At the r²SCAN+rVV10 level, FeRbO6I (space group P312) shows a maximum local spin moment of 1.730 μB.
According to DFT-PBEsol, a neutral native vanadium interstitial in AlVTi5C3 (space group R3m) (simulation box of 40 atoms) (remark: doubtful) has a maximum local spin moment of 0.992 μB.
According to DFT-r2SCAN, a (110)-oriented Rh4MnHf5 surface (space group P4/mmm) (6.8 Å thick) has a maximum local spin moment of 3.659 μB.
At the r²SCAN+rVV10 level, V3TiO8 (space group Pm) shows a maximum local spin moment of 0.839 μB.
At the DFT-HSE06 level, a (001)-oriented B20 FeSi surface (4.4 Å thick) shows a maximum local spin moment of 2.775 μB.
According to DFT-PBEsol, a (001)-oriented TiLiSi2O6 clinopyroxene surface (space group C2/c) (5.0 Å thick) has a maximum local spin moment of 0.133 μB.
According to MGGAC, alpha-MoMnO4 (space group C2/m) (remark: not the ground state) has a maximum local spin moment of 4.512 μB.
At the DFT-r2SCAN level, a neutral I-on-Tl antisite in TlIO3 (space group R3m) (45-atom cell) (remark: doubtful) shows a maximum local spin moment of 1.225 μB.
According to DFT-PBEsol, a (010)-oriented Al2FeLiO6 surface (space group C2/m) (12.6 Å thick) (remark: not the ground state) has a maximum local spin moment of 2.309 μB.
According to DFT-r2SCAN, CuMg2F8 (space group C2/m) has a maximum local spin moment of 0.589 μB and a median of the optical transition energies of 1.506 eV.
At the BEEF-vdW level, the (110) surface of Cs4CrTe4 (space group I-42m) (5.3 Å film) shows a maximum local spin moment of 2.469 μB.
At the r²SCAN+rVV10 level, Zr2CuNaF11 (space group P-1) shows a maximum local spin moment of 0.812 μB.